Calculated properties

| Compound | Symmetry | Method | States at the Fermi level [per eV per atom] |
|---|---|---|---|
| Ni2 Sb1 Sn2 | P2₁/m | r2SCAN meta-GGA | 0.40 |
| C3 Ga3 V4 Zr2 | C2/c | r2SCAN meta-GGA | 0.46 |
| B1 In1 Zr3 | Pm3̄m | r2SCAN meta-GGA | 0.55 |
| Al1 Ir1 O4 | Cmmm | r2SCAN meta-GGA | 0.033 |
| Ba2 Mn1 S4 | I4/mmm | r2SCAN+rVV10 | 0.63 |
| La1 S8 Zr4 | R3̄m | r2SCAN meta-GGA | 0.30 |
| Mo1 Ta6 W5 | Immm | r2SCAN meta-GGA | 0.75 |
| Ag6 F5 Se1 | C2/m | r2SCAN meta-GGA | 0.52 |
| Au4 La2 Zn5 | Fmmm | r2SCAN meta-GGA | 0.40 |
| Al1 Mn1 Pt6 | P4/mmm | r2SCAN meta-GGA | 0.78 |
| Cu3 Ga1 | Imm2 | r2SCAN meta-GGA | 0.26 |
| Cu2 Sc1 Se3 | C2/m | r2SCAN meta-GGA | 0.50 |
| Pt1 Rh8 | I4/mmm | r2SCAN meta-GGA | 1.32 |
| WFeB | Pnma | r2SCAN meta-GGA | 0.57 |
| Rh3 Sc2 Ta1 | Cmmm | r2SCAN meta-GGA | 0.74 |
| Fe2 Ge2 Sm1 | I4/mmm | r2SCAN meta-GGA | 0.36 |
| Au4 In1 Zn1 | Imma | r2SCAN meta-GGA | 0.29 |
| Ge3 La1 Mn1 | I4mm | r2SCAN meta-GGA | 0.46 |
| Mn6 O12 V1 | R3̄ | r2SCAN+U | 0.30 |
| As1 Ni1 Rh1 | P4/nmm | r2SCAN meta-GGA | 0.14 |
| GdYbSe3 | Cmcm | r2SCAN+rVV10 | 0.36 |
| Au2 Si1 Te3 | Imm2 | r2SCAN+rVV10 | 0.18 |
| Nb1 Ru3 Ta2 | P4/mmm | r2SCAN meta-GGA | 0.57 |
| CaNiRhAs2 | P4/nmm | r2SCAN meta-GGA | 0.62 |